First-principles data

* tetragonal RbLaTiO4 (I4mm), -2.4% (100) biaxial strain: DFT (PBEsol) atomic volume 15.6 Å³ per atom
* cubic Mg2AgCd (Fm-3m), under 8 GPa: DFT-LDA atomic volume 16.5 Å³ per atom
* orthorhombic HfZr2TiSi4 (Pmm2): PET-MAD-S 1.6 (machine-learned potential) atomic volume 17.3 Å³ per atom
* LuYNi4Si4 (C2/m), +1.5% biaxial strain in the (001) plane: SevenNet-l3i5 (machine-learned potential) atomic volume 15.0 Å³ per atom
* trigonal SnC (P3m1): r²SCAN+rVV10 atomic volume 16.0 Å³ per atom
* MnFe2PdB2 (Cmm2): DFT (PBEsol) atomic volume 9.5 Å³ per atom
* Na4TiP2O9 (Cmme), +1% uniaxial strain along [001]: PET-OMAD-S (machine-learned potential) atomic volume 13.1 Å³ per atom
* rhombohedral SrAl2ZrO6 (R32): MACE-MPA-0 (machine-learned potential) atomic volume 10.5 Å³ per atom
* NiAs-type AlP (P63/mmc), +1% biaxial strain in the (0001) plane: DFT (PBE) atomic volume 16.6 Å³ per atom
* HfZrGe2O8 (C222): SevenNet-0+D3(BJ) (machine-learned potential) atomic volume 12.6 Å³ per atom
* tetragonal Ti3Ta2Al11 (P4mm): PET-OMAD-S (machine-learned potential) atomic volume 15.6 Å³ per atom
* KBiZr2O6 (P4/mmm): DFT (PBEsol) atomic volume 13.9 Å³ per atom
* TiV2WN4 (Pmm2), -1.6% biaxial strain in the (001) plane: DFT (PBE) atomic volume 9.1 Å³ per atom
* trigonal MgZnTe2 (P3m1): DFT-LDA atomic volume 30.3 Å³ per atom
* tetragonal Pb2ZrSnO6 (P4mm), -0.5% (110) biaxial strain: PET-MAD-S 1.6 (machine-learned potential) atomic volume 14.1 Å³ per atom
* NiZnSe2 (R-3m): DFT (PBE) atomic volume 17.4 Å³ per atom